1. gold adatom on aluminum (100): r2SCAN+rVV10 d$_{TS}$(ad–Al), shortest, lowest-barrier hop 2.41 Å, Δz from the clean surface's topmost atom, at the saddle point of the hop with the lowest activation energy 1.75 Å, magnitude of the adatom's Hirshfeld spin moment at the transition state of the lowest-barrier hop 0.00 μB